{"compound": "RhAl", "space_group": "Pm-3m", "system": "Sc on Al's site, rich limits set by the pure elements or spontaneous vacancies, ignoring other compounds", "method": "PBEsol on r2SCAN geometries", "remark": "not checked against measurements", "heat of solution of bulk scandium at the Rh-rich limit [eV]": -2.09, "heat of solution of bulk scandium at the Al-rich limit [eV]": -0.16}
{"compound": "orthorhombic molybdenum hemicarbide", "space_group": "No. 60", "system": "substitutional Au impurity at the Mo site (Au_{Mo}), element-rich limits at μi = μi(pure element) or where a vacancy formation energy reaches zero, other compounds neglected", "method": "PBEsol on r2SCAN geometries", "remark": "not checked against measurements", "heat of solution of bulk gold at the Mo-rich limit [eV]": 2.93, "heat of solution of bulk gold at the C-rich limit [eV]": 2.63}
{"compound": "trigonal Ni2Al3", "space_group": "No. 164", "system": "B trapped at a vacancy of Al, B at V_Al, lowest-energy of the inequivalent Al sites, CN = 6 Ni + 6 Al, E_f of V_Al included, μ_B from α-rhombohedral B, μ_Al from pure Al", "method": "PBEsol on rescaled r2SCAN geometries", "remark": "not checked against measurements", "solution energy without ZPE correction [eV]": 1.96}
{"compound": "porous organosilicate glass (SiCOH) with a CH3:Si ratio of 2:3 (Si27C18O45H54 model)", "system": "one NO molecule, most stable site in a single supercell, center 2.43 Å from the nearest unperturbed host atom, shortest guest–host distance d(O–H) = 2.72 Å", "method": "PBE0-D3(BJ) on r2SCAN+rVV10 geometries", "remark": "not checked against measurements; the glass is a bond-switching model; the search can miss sites where the gas takes an electron or reacts", "solution energy (relative to the free gas, negative if bound) [eV]": -0.18}
{"compound": "an extra Cr atom in hydrogenated amorphous silicon nitride (SiN:H) with 20% H", "system": "charge +2, Fermi level at mid-gap, mean over cells' lowest sites", "method": "DD-PBE0 on r2SCAN geometries", "remark": "not checked against measurements; the glass is a bond-switching model; the guest binds to a flaw of the glass in some cells", "formation energy with μ_Cr set to the energy of an isolated Cr atom [eV]": -1.70}
{"compound": "orthorhombic zirconium disilicide", "space_group": "No. 63", "system": "Re interstitial defect (Re_{i})", "method": "r2SCAN meta-GGA", "remark": "not checked against measurements", "solution energy of Re relative to bulk Re [eV]": 0.45}
{"compound": "cubic tungsten mononitride", "space_group": "No. 221", "system": "Cl trapped at a vacancy of N, Cl coordination: 4 W + 8 N, vacancy E_f included, Cl ref.: HCl with H2 evolved, N ref.: pure element", "method": "RPBE on rescaled r2SCAN geometries", "remark": "not checked against measurements", "solution energy without ZPE correction [eV]": 3.79, "E_sol incl. r2SCAN ZPE [eV]": 3.81}
{"compound": "IrAl", "space_group": "Pm-3m", "system": "K on Al's site", "method": "r2SCAN meta-GGA", "remark": "not checked against measurements; the ideal crystal is unstable in this method; may not be converged with the cell's size", "heat of solution of potassium (references: bulk K and bulk Al) [eV]": 5.85}
{"compound": "cubic platinum dialuminide", "space_group": "No. 225", "system": "substitutional Sn impurity at the Al site (Sn_{Al}), element-rich limits at μi = μi(pure element) or where a vacancy formation energy reaches zero, other compounds neglected", "method": "optB86b-vdW on r2SCAN geometries", "remark": "not checked against measurements", "heat of solution of bulk tin at the Pt-rich limit [eV]": -0.48, "heat of solution of bulk tin at the Al-rich limit [eV]": 0.85}
{"compound": "cubic ruthenium monosilicide", "space_group": "No. 221", "system": "Pd interstitial defect (Pd_{i})", "method": "PBEsol on r2SCAN geometries", "remark": "not checked against measurements; it pushes an atom of Si off its site", "solution energy of Pd relative to bulk Pd [eV]": 7.46}
{"compound": "tetragonal Ru2Al3", "space_group": "No. 139", "system": "substitutional Ga impurity at the Ru site (Ga_{Ru})", "method": "RPBE on r2SCAN geometries", "remark": "not checked against measurements", "heat of solution of gallium (references: bulk Ga and bulk Ru) [eV]": 1.77}
{"compound": "cubic tantalum(IV) carbide", "space_group": "No. 225", "system": "substitutional Pd impurity at the C site (Pd_{C}), element-rich limits at μi = μi(pure element) or where a vacancy formation energy reaches zero, other compounds neglected", "method": "r2SCAN meta-GGA", "remark": "not checked against measurements", "heat of solution of bulk palladium at the Ta-rich limit [eV]": 3.42, "heat of solution of bulk palladium at the C-rich limit [eV]": 4.05}